| Compound | Symmetry | Method | Degree of cancellation of the positive thermal expansivity contribution by negative-γ phonon modes at T = 300 K (r2SCAN meta-GGA) [%] |
|---|---|---|---|
| K₂Al₂O₇H₆ | Aea2, No. 41 | r²SCAN | 0.00 |